When an isolated pair of neutral C and Cd atoms (lowest electronic state found, relative to the separate atoms) is calculated with scalar-relativistic LDA (remark: not checked against measurements), the interaction energy at a separation of 1 Å is 43.13 eV, the interaction energy at a separation of 1.1 Å is 27.04 eV, the interaction energy at a separation of 1.2 Å is 16.75 eV, the interaction energy at a separation of 1.3 Å is 10.01 eV, the interaction energy at a separation of 1.4 Å is 5.571 eV and the interaction energy at a separation of 1.5 Å is 2.660 eV.

We ran LAK on r²SCAN geometries on a Ga atom (bonded to 5 O at 1.84 to 2.29 Å) in low-density amorphous InGaZnO4 (5.24 g/cm³) (melt-quench model no. 3, without defects) (remark: such values missed their lab check; a learned potential made the glass) and found that its ⁷¹Ga quadrupolar coupling constant C_Q is -8.6 MHz.

We ran DFT-r2SCAN on HfO2, tetragonal, S.G. P42/nmc, 25% of cation sites occupied by Ge (cell and ions relaxed to zero stress, single Hf24Ge8O64 SQS cell) (remark: not checked against measurements; the tetragonal cell is distorted, and is tetragonal only on average; the cell is held, and may deform if free) and found that its average high-frequency dielectric constant ε∞ is 4.54.

When a t-HfO2 (100) slab in vacuum (P42/nmc, 8 cation layers) (indexed with a = 3.6 Å, b = 3.6 Å, c = 5.2 Å, 2 × (O → 2 F) per 37 Å² surface cell on each side) is calculated with r²SCAN on r²SCAN+rVV10 geometries (remark: not checked against measurements; it may have no barrier to the lower form; only metastable), the surface formation energy (mean of both faces, relative to the crystal and free HF and H2O at 0 K) is -0.47 J/m², the relative energy (references: monoclinic P21/c bulk, free HF and free H2O, 0 K) is 13.2 meV per cation and the size of the vacuum-level shift from one face to the other is 0.00 eV.